Formula & Symmetry & Case & Method & Remark & Isotropic ²⁹Si hyperfine coupling a [MHz] & Axial ²⁹Si hyperfine coupling b (A∥ = a + 2b) [MHz] \\
\hline
diamond cubic Si & No. 227 & Zn$_{\mathrm{i}}$ defect, charge +1, spin 1/2, about Td symmetry, nucleus: Si with 4 Si at 2.36 to 2.42 Å and 1 Zn at 2.47 Å, 2.47 Å from the atom with the most spin, mean of 4 alike & DD-PBE0 on HSE06 geometries & probably depends on the cell's size; the isotropic part lacks core polarization & -51.2 & 0.65 \\